formula; case; functional; remark; mean optical dielectric constant
monoclinic (P21/c) HfO2 with Gd on 6.25% of the cation sites, Ti on 3.12% of the cation sites and compensating vacancies on 1.56% of the O sites; stress-free, one quasi-random Hf29Gd2TiO63 cell; hybrid DFT (HSE06); not checked against measurements; 4.25
Ge-doped t-ZrO2 (P42/nmc, 12.5% Ge on cation sites); cell and ions relaxed to zero stress, single Zr28Ge4O64 SQS cell; DFT (LDA); "not checked against measurements; the tetragonal cell is distorted, and is tetragonal only on average"; 5.42
t-phase ZrO2 (P42/nmc) with 6.25% Ga (cation-site basis) and 1.56% compensating O vacancies (O-site basis); in-plane cell vectors of the polar phase's (001) plane scaled by 0% biaxial strain, own orientation of lowest energy, one special quasi-random Zr30Ga2O63 cell; DFT (LDA); not checked against measurements; 5.45
Ti-doped t-HfO2 (P42/nmc, 3.12% Ti on cation sites); cell and ions relaxed to zero stress, single Hf31TiO64 SQS cell; DFT (PBEsol); not checked against measurements; 5.23
Pca2₁ ZrO2 with 6.25% Sr on cation sites, compensated by vacancies on 3.12% of O sites; cell and ions relaxed to zero stress, single Zr30Sr2O62 SQS cell; DFT (PBEsol); not checked against measurements; 5.36
La,Gd-codoped polar orthorhombic (Pca2_1) HfO2 with La on 3.12% and Gd on 3.12% of the cation sites and compensating vacancies on 1.56% of the O sites; cell and ions relaxed to zero stress, single Hf30LaGdO63 SQS cell; DFT (r2SCAN); not checked against measurements; 4.68
tetragonal (P42/nmc) HfO2 with uncompensated vacancies on 3.12% of the O sites; clamped to the polar phase's (001) plane at -2% biaxial strain, in its own lowest orientation, Hf32O62 cell; DFT (PBEsol); not checked against measurements; 5.59
baddeleyite-type HfO2 (P21/c) containing compensating V_O on 1.56% of the O sublattice and 6.25% Al (cation basis) that fills in turn neighboring cation planes whose normal is the polar phase's b axis; fully relaxed Hf30Al2O63 supercell; hybrid DFT (HSE06); not checked against measurements; 4.17